Simulation summary

Task: estimate the PBEsol at r²SCAN's lattice result for C on O's site next to Y on Zr's site in monoclinic ZrO2 (P21/c) (charge +3, at a 3-fold site of O, C1 symmetry).
Answer: mean distance from C to 2 O neighbours (for the defect's C) 1.316 Å

Task: estimate the PBEsol on HSE06 geometries result for the Cd_Si defect in zinc-blende SiGe (F-43m, cubic) (an ordered alloy, charge 0, spin 1, about C3v symmetry, nucleus: Ge with 4 Si at 2.40 to 2.41 Å, 3.81 Å from the atom with the most spin, mean of 6 alike) (remark: the ground state is unsure; probably depends on the cell's size; the isotropic part lacks core polarization).
Answer: isotropic ⁷³Ge hyperfine coupling a -2.12 MHz and axial ⁷³Ge hyperfine coupling b (A∥ = a + 2b) -0.84 MHz

Q: What does ωB97M-V with measured sublimation enthalpies and rev-vdW-DF2's formation energy of the solid give for the reaction 5 MoOCl4(g) + 13/2 Si2H6(g) → Mo5Si3(s) + 5 SiCl4(g) + 5 SiO(g) + 39/2 H2(g) (remark: this method missed its lab check)?
A: The reaction enthalpy at 298 K is -20.79 eV.

Q: What does HSE06 give for interstitial In atom in the vicinity of the a-Al₂O₃/a-InGa₃Zn₂O₈ interface (4.9 Å into the amorphous Al2O3 from interface 2, bonded to 5 O at charge +3, bonded to 2 O at charge +1, Fermi level at the VBM of amorphous InGa3Zn2O8, against tetragonal In) (remark: one site in one model; includes a wider rearrangement of the stack; the defect moves or rebonds away from this site; a hybrid's energy for a metal is a doubtful reference; not checked against measurements)?
A: The formation energy (charge +3) is -7.22 eV, the formation energy (charge +2) is -4.04 eV and the formation energy (charge +1) is -1.11 eV.

Q: What does HSE06 give for the C_As-C_As associate in CuAu-I ordered InGaAs₂ (ordered phase of the alloy, minimum-energy defect configuration at each q) (remark: the pair may not be bound; a charge isn't stable at this strain; not checked against measurements)?
A: The change in formation energy at a hydrostatic volume change of +1.5% (charge -2, Fermi level at the valence band top) is 342 meV and the change in formation energy at +2% biaxial strain in the (001) plane (charge -2, Fermi level at the valence band top) is 540 meV.

Q: What does HSE06 give for Ga on As's site near the interface of Al2O3 on cation-terminated In0.5Ga0.5As(001) (4.7 Å into the In0.5Ga0.5As from interface 2, the lower cation-terminated (001) face of In0.5Ga0.5As against Al2O3, at a site bonded to 2 Ga + 2 In) (remark: one site in one model)?
A: The net spin moment (charge state -2) is 0.00 μB, the length of the Ga atom's shortest bond, to Ga (charge state -2) is 2.402 Å and the intrinsic atomic orbital (IAO) charge of the Ga atom (charge state -2) is -0.44 e.

Q: What does r²SCAN+rVV10 give for one Ar atom in La₂Si₂O₇ glass (static geometry at the minimum-energy site of one simulation cell, centre 2.89 Å from the closest atom of the guest-free glass, closest contact Ar···O = 2.99 Å) (remark: a learned potential made the glass)?
A: The Bader charge of Ar is -0.02 e, the largest displacement of an atom of the glass is 0.16 Å and the strain energy of the glass is 0.05 eV.

Q: What does ωB97M-V/C-PCM//B3LYP-D4 give for the aqueous cleavage of the Si-N bond of Si(NH2)3-NH2 (a cluster model of silicon nitride) by water (1 further explicit water, in pure water, associative path) (remark: this method missed its lab check)?
A: The Gibbs energy of the reactant complex relative to the separated reactants (25 °C) is 17.6 kJ/mol, the Gibbs energy of the first transition state relative to the separated reactants (Si-O forms and 2 H transfers, 25 °C) is 95.3 kJ/mol, the Gibbs energy of the intermediate relative to the separated reactants (adduct, 25 °C) is 9.2 kJ/mol and the Gibbs energy of the product complex relative to the separated reactants (25 °C) is -36.7 kJ/mol.

Q: What does transition-state theory on PBEsol with r²SCAN+rVV10's prefactor give for a single cobalt adatom at the B-type step edge, with its triangular microfacet, on gold (111) (remark: the same calculation in r2SCAN+rVV10 missed its lab check on barriers; only a scale, as the barrier is under 3 kT)?
A: The rate per path of hopping on the terrace (250 °C) is 1.9e+11 s⁻¹ and the rate per path of hopping on the terrace (400 °C) is 3e+11 s⁻¹.

Q: What does harmonic transition-state theory on optB88-vdW//rev-vdW-DF2 give for the reaction Ni(iPr-amd)2* + H* → Ni(iPr-amd)* + HiPr-amd* on Al-terminated Ni2Al3(10-11) (HiPr-amd: N,N'-diisopropylacetamidine, iPr-amd: N,N'-diisopropylacetamidinate) (remark: the same calculation in rev-vdW-DF2 missed its lab check on barriers; the barrier may be far too high, as the path may not begin at the reactant's lowest pose)?
A: The log10 of the forward rate constant in s⁻¹ (200 °C, per site at unit coverages) is -5.6, the log10 of the forward rate constant in s⁻¹ (300 °C, per site at unit coverages) is -2.2, the log10 of the forward rate constant in s⁻¹ (400 °C, per site at unit coverages) is 0.2 and the log10 of the backward rate constant in s⁻¹ (300 °C, per site at unit coverages) is -6.5.

Task: estimate the rev-vdW-DF2 result for the transition state of O penetration into the stepped Rh(211) surface (weakest-bound atom of a 5.6 atoms/nm² O adlayer (4 per supercell), between its preferred adsorption site and its preferred subsurface site in the top 2.15 Å, others still adsorbed).
Answer: largest displacement of a host atom (in the cell, from all its O atoms together) 0.99 Å and strain energy of the host lattice (in the cell, from all its O atoms together) 2.21 eV

Q: What does r2SCAN give for an O atom (bonded to 2 In and 2 Zn; 2.69 Å from the defect) at interstitial H (charge -1; as a hydroxyl; nearest metals Zn at 2.2 Å, In at 2.5 Å, Zn at 2.5 Å, Zn at 2.6 Å and Zn at 2.7 Å) in amorphous ternary oxide containing indium and zinc in a mole ratio of 1 to 2 (remark: not checked against measurements; a learned potential made the glass; it may ionize in a larger cell; metals trap two of the electrons, and in HSE06 such forms are almost never as stable as charge +1; includes a lasting rearrangement of the glass; without the cell's charged background, about 0.2 eV higher per unit of positive charge; with the core hole its sign may differ)?
A: The initial-state O 1s binding-energy shift (relative to its element's mean in the defect-free film) is -0.21 eV and the initial-state O 1s binding-energy shift (relative to the same atom without the defect) is -0.20 eV.